First-principles data

With LDA, we obtain for xenon (Xe) in P6_3/mmc (P = 3 GPa) a calculated bandgap of 6.15 eV. In experiments on Xe (solid) at ambient pressure, the band gap is 9.3 eV (direct).